First-principles data

LDA predicts that ordered Hg0.5Zn0.5S0.5Se0.5 (P63mc, No. 186) (remark: without LO-TO splitting) has a highest zone-center phonon frequency of 343 cm⁻¹.